Crystal & Case & Functional & Remark & Result \\
\hline
bare AlN(10-10) & F atom (in C5H2F5O2; bonded to C; one of 4 alike) of reacted hexafluoroacetylacetone (enol) (split into C5H2F5O2 (on Al and N) and F (on Al)), coverage 1.08 per nm² & HSE06 ΔSCF on r2SCAN+rVV10 geometries & its lab check passed, but had no case like this; other products may be lower & F 1s core ionization energy (relative to the vacuum level of the surface with no adsorbate, calibrated using one experimental peak) 693.39 eV \\
amorphous In-Ga-Zn oxide (In:Ga:Zn = 2:1:3) & O atom (neighbours Zn at 1.90 Å (which has 4 O), In at 2.08 Å (5 O), In at 2.15 Å (6 O), In at 2.28 Å (6 O)), defect-free, quenched sample 3, 1 eV broadening, energy scale calibrated to ZnO's measured peak & r2SCAN with half a core hole & not checked against measurements; a learned potential made the glass & O K-edge XANES peak height (absolute cross section, peak 1 of 5) 0.97 Mb; cross section at the 2nd of 5 maxima in the O K-edge NEXAFS 1.01 Mb; photoabsorption cross-section σ at the 3rd of 5 O K-edge peaks 0.78 Mb; O K-edge absorption cross section at the 4th of 5 peaks 0.57 Mb; O K-edge absorption cross section at the 5th of 5 peaks 0.55 Mb \\